{"formula": "BaLaFe₂O₆", "sg": "P4/mmm", "xc": "DFT-r2SCAN", "nearest neighbours (Fe–O) [Å]": 1.94, "nearest neighbours (La–O) [Å]": 2.67, "nearest neighbours (Ba–O) [Å]": 2.79}
{"formula": "indium(II) sulfide", "sg": "I4/mmm", "xc": "DFT-r2SCAN", "nearest neighbours (In–S) [Å]": 2.53}
{"formula": "KNaO", "sg": "P4/nmm", "xc": "DFT-r2SCAN", "nearest neighbours (Na–O) [Å]": 2.36, "nearest neighbours (K–O) [Å]": 2.65}
{"formula": "PtB2S4O16", "sg": "P-1", "xc": "r2SCAN+rVV10", "nearest neighbours (S–O) [Å]": 1.41, "nearest neighbours (B–O) [Å]": 1.46, "nearest neighbours (Pt–O) [Å]": 2.01}
{"formula": "NaMnVO₄", "sg": "Pnma", "xc": "r2SCAN+U", "nearest neighbours (V–O) [Å]": 1.69, "nearest neighbours (Mn–O) [Å]": 2.08, "nearest neighbours (Na–O) [Å]": 2.27}
{"formula": "Sn2Sb2Te5", "sg": "P-3m1", "xc": "r2SCAN+rVV10", "nearest neighbours (Sb–Te) [Å]": 3.01, "nearest neighbours (Sn–Te) [Å]": 3.13}
{"formula": "Ba₂SrIn₂O₆", "sg": "I4/mmm", "xc": "DFT-r2SCAN", "nearest neighbours (In–O) [Å]": 2.09, "nearest neighbours (Ba–O) [Å]": 2.57, "nearest neighbours (Sr–O) [Å]": 2.64}
{"formula": "BaPd(SO4)2", "sg": "C2/m", "xc": "DFT-r2SCAN", "nearest neighbours (S–O) [Å]": 1.45, "nearest neighbours (Pd–O) [Å]": 2.02, "nearest neighbours (Ba–O) [Å]": 2.72}
{"formula": "RbTbZnTe₃", "sg": "Cmcm", "xc": "r2SCAN+rVV10", "nearest neighbours (Zn–Te) [Å]": 2.63, "nearest neighbours (Tb–Te) [Å]": 3.08, "nearest neighbours (Rb–Te) [Å]": 3.65}
{"formula": "triberyllium dinitride", "sg": "Ia3̄", "xc": "DFT-r2SCAN", "nearest neighbours (Be–N) [Å]": 1.70}
{"formula": "MgZnSeS", "sg": "R3m", "xc": "DFT-r2SCAN", "nearest neighbours (Zn–S) [Å]": 2.34, "nearest neighbours (Mg–S) [Å]": 2.44, "nearest neighbours (Zn–Se) [Å]": 2.46}
{"formula": "Pm7AgCl12", "sg": "R-3", "xc": "r2SCAN+rVV10", "nearest neighbours (Pm–Cl) [Å]": 2.82, "nearest neighbours (Ag–Pm) [Å]": 2.89}
{"formula": "apatite-type Sr₁₀(PO₄)₆S", "xc": "DFT-r2SCAN", "nearest neighbours (P–O) [Å]": 1.54, "nearest neighbours (Sr–O) [Å]": 2.49, "nearest neighbours (Sr–S) [Å]": 3.03}
{"formula": "TaVO₄", "sg": "I4₁md", "xc": "r2SCAN+U", "nearest neighbours (Ta–O) [Å]": 1.93, "nearest neighbours (V–O) [Å]": 1.98}
{"formula": "Nd2BC", "sg": "C2/m", "xc": "r2SCAN+rVV10", "nearest neighbours (B–C) [Å]": 1.49, "nearest neighbours (Nd–C) [Å]": 2.45}
{"formula": "beta-mercury(II) chromate", "xc": "DFT-r2SCAN", "nearest neighbours (Cr–O) [Å]": 1.61, "nearest neighbours (Hg–O) [Å]": 2.32}
{"formula": "yttrium trifluoride", "sg": "P6₃/m", "xc": "DFT-r2SCAN", "nearest neighbours (Y–F) [Å]": 2.28}
{"formula": "octalithium silicate", "sg": "P6₃cm", "xc": "DFT-r2SCAN", "nearest neighbours (Si–O) [Å]": 1.63, "nearest neighbours (Li–O) [Å]": 1.91}
{"formula": "Ba₂InAlO₅", "sg": "P6₃/mmc", "xc": "DFT-r2SCAN", "nearest neighbours (Al–O) [Å]": 1.72, "nearest neighbours (In–O) [Å]": 2.14, "nearest neighbours (Ba–O) [Å]": 2.69}
{"formula": "antiperovskite Li3OBr", "sg": "Pm-3m", "xc": "DFT-r2SCAN", "nearest neighbours (Li–O) [Å]": 1.98, "nearest neighbours (Li–Br) [Å]": 2.80}
{"formula": "EuZnAsF", "sg": "P4/nmm", "xc": "DFT-r2SCAN", "nearest neighbours (Eu–F) [Å]": 2.49, "nearest neighbours (Zn–As) [Å]": 2.56}
{"formula": "BaMoF₇", "sg": "P2₁/m", "xc": "r2SCAN+U", "nearest neighbours (Mo–F) [Å]": 1.90, "nearest neighbours (Ba–F) [Å]": 2.65}
{"formula": "Li₆Nb₂O₇", "sg": "P1̄", "xc": "DFT-r2SCAN", "nearest neighbours (Nb–O) [Å]": 1.91, "nearest neighbours (Li–O) [Å]": 1.92}
{"formula": "NaGdCl4", "sg": "P-1", "xc": "r2SCAN+rVV10", "nearest neighbours (Gd–Cl) [Å]": 2.60, "nearest neighbours (Na–Cl) [Å]": 2.73}